Crystal; System; Functional; Remark; Mean Bader charge of H2O bound to no cations (at the polarization's negative face) [e]; d_avg(H₂O–cation) for 1-coordinate H₂O at the negative polar surface [Å]; Mean q_Bader of H₂O bound to 1 cation (P− surface) [e]
a free-standing (011) film of 12 cation layers cut from polar orthorhombic (Pca21) Hf0.5Zr0.5O2; polar axis c, Hf and Zr in alternate planes, with 3 H2O taken up on each face and 1 × (H⁺ taken off on the positive face and H⁺ added on the negative face) per 37 Å² cell; r2SCAN+rVV10; not checked against measurements; 0.00; 2.25; 0.02